Simulation summary

4H-SiC, Ta_i, lowest-energy structure taken separately for each charge by DFT-HSE06 (remark: not checked against measurements) → minimum eigenvalue of the elastic dipole tensor P(q = +1), electron chemical potential at the VBM (positive for a defect that expands the host) 23.4 eV, median eigenvalue of Pij for q = +1 and EF = Ev (positive = lattice expansion) 26.0 eV, P1 in the +1 charge state for EF = Ev (elastic dipole principal values ordered P1 ≥ P2 ≥ P3, positive for dilatation of the crystal) 29.4 eV